{"formula": "YSc3O6", "sg": "P21/m", "xc": "r2SCAN", "work of adhesion at the interface with Ag(001) calculated with the r2SCAN functional [J m-2]": 0.52, "interfacial energy with Ag(001) (r2SCAN) [J m-2]": 1.68, "r2SCAN wetting ratio with Ag(001)": 0.26}
{"formula": "copper(I) tetracyanoborate", "sg": "P4̄3m", "case": "partner: Ag(001), face: (1 0 0)", "xc": "r2SCAN", "work of adhesion at the interface with Ag(001) calculated with the r2SCAN functional [J m-2]": 0.44}
{"formula": "chalcopyrite zinc silicon arsenide", "xc": "r2SCAN", "work of adhesion at the interface with Ag(001) calculated with the r2SCAN functional [J m-2]": 0.89, "interfacial energy with Ag(001) (r2SCAN) [J m-2]": 0.87, "r2SCAN wetting ratio with Ag(001)": 0.45}